According to LAK, NaSrTa2O6 (space group Cmmm) has a density of states within about 0.2 eV of the Fermi level of 0.187 states/eV per atom.
At the PBEsol level, ErNbO4 (erbium niobate) (space group I-4m2) (+2% biaxial strain in the (001) plane) shows a net moment of 0.50 μB per atom.